Computed values

[HSE06 on r2SCAN geometries] amorphous InGaZnO4, O atom (bonded to 2 Ga and 1 Zn; to 2 Ga and 2 Zn without the defect; 2.68 Å from the defect) at an O vacancy (charge +2; the missing O was bonded to 1 In and 2 Ga; nearest metals Ga at 1.9 Å, Ga at 2.2 Å, In at 2.3 Å, Zn at 2.8 Å and Zn at 2.9 Å) (remark: such values missed their lab check; a learned potential made the glass): ¹⁷O quadrupole coupling C_Q (eQV_zz/h) = 5.41 MHz